Calculated properties

When the (100) surface of orthorhombic NiNbGe (Pnma, orthorhombic) (9.4 Å film) is calculated with DFT (LDA), the vacuum work function is 4.75 eV.
When the (112̄0) surface of hexagonal SnZr₄C₂Se (P6̄m2, hexagonal) (5.1 Å film) is calculated with DFT-PBEsol, the vacuum work function is 3.52 eV.
When the (100) surface of tetragonal Ni₂PtW (I4̄m2, tetragonal) (5.5 Å film) is calculated with DFT-PBEsol, the vacuum work function is 5.09 eV.
When a (112̄0) thin film of RhLa₂ (about 8 Å thick, with Y for the outermost La) is calculated with optB88-vdW, the vacuum work function is 2.83 eV.
We ran DFT (r2SCAN) on the (110) surface of Y4ScAu5 (P4/mmm) (7.4 Å film) and found that its vacuum work function is 3.36 eV.
When a (100) thin film of MnWTa₂ (about 9 Å thick ({110} on the underlying cubic axes), with Cu for the outermost Mn) is calculated with HSE12s+SOC, the vacuum work function is 4.70 eV.
When the (10-10) surface of Mg3Y3Au2Ga (P-62m) (13.1 Å film) is calculated with r²SCAN+SOC, the vacuum work function is 3.26 eV.
When the (010) surface of monoclinic AgLa₂F₈ (C2/m, monoclinic) (16.9 Å film) is calculated with HISS, the vacuum work function is 6.61 eV.
When the (010) surface of CrAu8Ag2 (P-1) (9.8 Å film) is calculated with DFT-PBEsol (remark: not the ground state), the vacuum work function is 4.98 eV.
We ran SOGGA on the (100) surface of tetragonal Au₂PtY (I4/mmm, tetragonal) (6.1 Å film) and found that its vacuum work function is 4.45 eV.
We ran DFT-PBEsol on the (100) surface of Sc2Co2Si (Immm) (5.6 Å film) and found that its vacuum work function is 3.78 eV.
We ran DFT (LDA) on a sheet of CrMnSe4 and found that its vacuum work function is 5.58 eV.
When the (001) surface of monoclinic CoSi (P2₁/c, monoclinic) (9.0 Å film) is calculated with DFT (r2SCAN), the vacuum work function is 4.59 eV. Measurements on CoSi (P213) find a work function of 4.87 eV (polycrystal).
We ran HISS+SOC on a (101̄0) thin film of Ti₂Ge (about 12 Å thick, with W for the outermost Ti) (remark: doubtful: this k-mesh is coarse for a metal) and found that its vacuum work function is 4.52 eV.
When a (001) thin film of Nb₁₁Ta (about 15 Å thick, with W for the outermost Nb) is calculated with hybrid DFT (HSE06), the vacuum work function is 4.01 eV.
When the (100) surface of tetragonal PtCs₃O₄ (I4/mmm, tetragonal) (13.5 Å film) is calculated with DFT-PBEsol, the vacuum work function is 4.21 eV.